* H-Si(110) surface with each top Si atom singly terminated, etch step (*Si)(*SiH)2Si(OCH3) + HF(g) → (*Si)(*SiH)SiF(OCH3) + *SiH2 (HF breaking the Si-Si chain bond), in-plane cell area of 1.25 nm²: transition-state theory on rev-vdW-DF2//r²SCAN+rVV10 (remark: r2SCAN+rVV10 missed its lab check on barriers) log10 of the rate of crossing the barrier in s⁻¹ (from the gas at 1 Torr, per free site, 25 °C) -19.1, log10 of the rate of crossing the barrier in s⁻¹ (from the gas at 1 Torr, per free site, 250 °C) -9.8, log10 of the rate of crossing the barrier in s⁻¹ (from the gas at 1 Torr, per free site, 600 °C) -4.6, log10 of the rate constant of crossing the barrier in s⁻¹ (from the adsorbed state, 25 °C) -14.0, log10 of the rate constant of crossing the barrier in s⁻¹ (from the adsorbed state, 250 °C) -2.6, log10 of the rate constant of crossing the barrier in s⁻¹ (from the adsorbed state, 600 °C) 3.5
* amorphous SiO2 with 4.1 F per nm², ligand transfer F* + BBr3 → Br* + BFBr2, which hands Br to a top Si atom (originally bonded to 3 O and 1 F), 1.45 nm² cell: transition-state theory on HSE06-D3(BJ)//r²SCAN+rVV10 (remark: r2SCAN+rVV10 missed its lab check on barriers; one patch of a glass that a learned potential made; the surface is metastable, as it has a lower form) log10 of the rate of crossing the barrier in s⁻¹ (from the gas at 1 Torr, per free site, 150 °C) -12.2, log10 of the rate of crossing the barrier in s⁻¹ (from the gas at 1 Torr, per free site, 250 °C) -9.8, log10 of the rate of crossing the barrier in s⁻¹ (from the gas at 1 Torr, per free site, 350 °C) -8.1, log10 of the rate constant of crossing the barrier in s⁻¹ (from the adsorbed state, 150 °C) -7.5, log10 of the rate constant of crossing the barrier in s⁻¹ (from the adsorbed state, 250 °C) -3.8, log10 of the rate constant of crossing the barrier in s⁻¹ (from the adsorbed state, 350 °C) -1.3
* Ge(111) capped by a monolayer of H, one on each topmost Ge, etch step (*Ge)3Ge(NH2) + HCl(g) → (*Ge)2GeCl(NH2) + *GeH (HCl breaking the Ge-Ge back bond), cell area 1.25 nm²: transition-state theory on rev-vdW-DF2//r²SCAN+rVV10 (remark: r2SCAN+rVV10 missed its lab check on barriers; a higher saddle may lie on the way) log10 of the rate of crossing the barrier in s⁻¹ (from the gas at 1 Torr, per free site, 25 °C) -17.9, log10 of the rate of crossing the barrier in s⁻¹ (from the gas at 1 Torr, per free site, 250 °C) -9.1, log10 of the rate of crossing the barrier in s⁻¹ (from the gas at 1 Torr, per free site, 600 °C) -4.4, log10 of the rate constant of crossing the barrier in s⁻¹ (from the adsorbed state, 25 °C) -16.7, log10 of the rate constant of crossing the barrier in s⁻¹ (from the adsorbed state, 250 °C) -3.9, log10 of the rate constant of crossing the barrier in s⁻¹ (from the adsorbed state, 600 °C) 3.0
* β-Si3N4(0001) with 6.0 NH2 and 6.0 NH per nm², reaction N-H* + TiF4 → N-TiF3* + HF (first ligand exchange), 1.50 nm² cell: transition-state theory on r²SCAN+rVV10 (remark: this method missed its lab check on barriers; the products lie above the transition state) log10 of the rate of crossing the barrier in s⁻¹ (from the gas at 1 Torr, per free site, 300 °C) 0.2, log10 of the rate of crossing the barrier in s⁻¹ (from the gas at 1 Torr, per free site, 400 °C) 0.4, log10 of the rate constant of crossing the barrier in s⁻¹ (from the adsorbed state, 100 °C) -4.6, log10 of the rate constant of crossing the barrier in s⁻¹ (from the adsorbed state, 200 °C) -0.8, log10 of the rate constant of crossing the barrier in s⁻¹ (from the adsorbed state, 300 °C) 1.7, log10 of the rate constant of crossing the barrier in s⁻¹ (from the adsorbed state, 400 °C) 3.4